DFT results

compound; symmetry; case; functional; remark; result
cubic MnWVTi; F-43m, #216; (110) slab, 4.2 Å film; r2SCAN; -; surface energy 2.70 J/m²
CuB2C8N8; -; two-dimensional crystal; PBEsol; -; largest spin moment on one atom 0.681 μB
Rh2Cr2C; -; slab cut parallel to the (10-11) plane, about 9 Å thick (on the ordered crystal's own axes); r2SCAN; doubtful; magnetic moment 0.27 μB per atom
hexagonal WCo6Mn6Ge5; P-62m, #189; middle pair; SevenNet-0 (machine-learned potential); doubtful: the cell, or its vacuum, may be too small for this result; interaction energy of the pair (negative for attraction) 0.142 eV
BaCaIrZn6; P3m1; -; HSE06; doubtful: the cell and its end members may not have kept one structure; energy of mixing from Ca2IrZn6 and Ba2IrZn6 in the P-3m1 structure 39.89 meV/atom
monoclinic Sn2Pb3S2Te3; Cm, #8; (010) slab, 6.5 Å film; HISS+SOC; -; computed smallest direct gap 0.744 eV
tetragonal AgMgCa4; P4/mmm, #123; -; r2SCAN; -; "lattice constant a 3.791 Å; lattice constant c 13.76 Å"
monoclinic KHO; P21/c, #14; neutral He_i, 24-atom cell, from the pure elements; PBEsol; -; formation energy 0.51 eV
orthorhombic BiLuO3; Pnma, #62; (100) slab, 6.1 Å film; HSE06; -; surface energy 0.81 J/m²
monoclinic Ni6RhZr2; C2/m, #12; (001) slab, 6.0 Å film; BEEF-vdW; -; work function 4.99 eV
tetragonal CuFe2Zr3; P4/mmm, #123; (101) slab, 8.9 Å film; mBEEF; doubtful: it includes the strain energy of another functional's geometry; surface energy 2.16 J/m²
Ni7In3; C2/m; (100) surface, 13.0 Å film; r2SCAN+rVV10; -; density of states within about 0.2 eV of the Fermi level 1.032 states/eV per atom
orthorhombic Cu5Pd6Ta; Cmmm, #65; (010) slab, 17.6 Å film; optB88-vdW; -; density of states within about 0.2 eV of the Fermi level 0.321 states/eV per atom
orthorhombic Al2Fe3; Fdd2, #43; (010) slab, 9.2 Å film; PBEsol; -; "mean distance to the nearest neighbour 2.381 Å; distance between the film's outermost nuclei 7.724 Å; shortest distance between two atoms 2.246 Å"
RuPt4NiGe4; Amm2; neutral Ge vacancy (next to 2 Ni, 4 Pt and 2 Ru), 30-atom cell, from the pure elements; PET-OMat-S (machine-learned potential); -; formation energy 2.11 eV
monoclinic AuAsTe; C2/m, #12; (001) slab, 13.1 Å film; PBEsol; -; work function 4.54 eV